Computed values

Q: What does PBEsol give for lanthanum copper oxyselenide (P4/nmm) (under biaxial strain of +3% in the (001) plane, other dimensions fixed)?
A: The average nearest-neighbor distance ⟨dNN⟩ is 2.453 angstrom, the minimum distance from Se to its nearest neighbors is 2.518 angstrom and the maximum first-shell bond length around selenium is 2.518 angstrom.